Calculated properties

r²SCAN + spin-orbit coupling gives HfTi2Zn9 [R-3m] a magnetic anisotropy constant of -0.054 MJ/m³ and a magnetic anisotropy energy of -0.030 meV per magnetic atom. HSE06 hybrid DFT gives Sr3NiRh2O9 [P-3m1] a sizes of the largest moments within atomic spheres (Ni) of 1.74 μB, a sizes of the largest moments within atomic spheres (Rh) of 1.14 μB and a sizes of the largest moments within atomic spheres (O) of 0.21 μB. r2SCAN meta-GGA predicts that Ca2MnAlSe5 [Cmc21] has a rms displacement at 298 K (Al, a) of 0.100 Å, a rms displacement at 298 K (Al, b) of 0.115 Å, a rms displacement at 298 K (Al, c) of 0.114 Å, a rms displacement at 298 K (Se, a) of 0.107 Å, a rms displacement at 298 K (Se, b) of 0.126 Å and a rms displacement at 298 K (Se, c) of 0.113 Å. r2SCAN meta-GGA gives LaIrCuGa5 [Imm2] a quadrupole coupling size (Ir) of 77.6 MHz and a highest NQR line (Ir) of 38.8 MHz. r2SCAN meta-GGA gives YRh2Sn [P4/mmm] an energy above hull of 42 meV/atom. r2SCAN meta-GGA gives PtAgAuZn [P4mm] a quadrupole coupling size (Au) of 101 MHz and a highest NQR line (Au) of 50.6 MHz. r2SCAN meta-GGA predicts that 197Au Mössbauer spectroscopy of ZrCuAu [P-6m2] has a quadrupole splitting (Au) of 2.71 mm/s, a field gradient Vzz (Au) of 25.5 ×10²¹ V/m² and a field gradient's asymmetry (Au) of 0.00. HSE06 hybrid DFT gives Na6AgCl8 [Fm-3m] a sizes of the largest moments within atomic spheres (Ag) of 0.42 μB. r2SCAN meta-GGA gives Na5CoO2S [P4/mmm] a theoretical band gap of 1.53 eV. r²SCAN+rVV10 predicts that Sr2MnGaTe5 [Cmc21] has a rms displacement along one axis at 0 K (Sr) of 0.049 Å, a rms displacement along one axis at 0 K (Mn) of 0.053 Å, a rms displacement along one axis at 0 K (Ga) of 0.046 Å and a rms displacement along one axis at 0 K (Te) of 0.043 Å. r²SCAN + spin-orbit coupling gives FeNi2GaN [P4/mmm] an orbital moments (spins along c, Fe) of 0.043 μB, an orbital moments (spins along c, Ga) of -0.003 μB and an orbital moments (spins along a, Fe) of 0.011 μB. HSE06 + spin-orbit coupling predicts that YInSe2 [R-3m] has a undoped Seebeck coefficient with scattering by density of states (600 K) of 931 μV/K and a undoped Seebeck coefficient with scattering by density of states (900 K) of 614 μV/K. r²SCAN+rVV10 predicts that 197Au Mössbauer spectroscopy of Tl2AuTaS4 [Fddd] has a quadrupole splitting (Au) of -1.51 mm/s, a field gradient Vzz (Au) of -14.1 ×10²¹ V/m² and a field gradient's asymmetry (Au) of 0.29. r²SCAN + spin-orbit coupling gives MoNi12Ga3 [P4/mmm] a magnetic anisotropy constant of -0.042 MJ/m³ and a magnetic anisotropy energy of -0.0095 meV per magnetic atom. r²SCAN shifted to the HSE06 gap + spin-orbit coupling predicts that BiZrCl2 [P-1] has a direct absorption at 589 nm of 39 per μm. r2SCAN meta-GGA predicts that CoAl2Se4 [R-3m] has a Curie Weiss temperature of -147 K.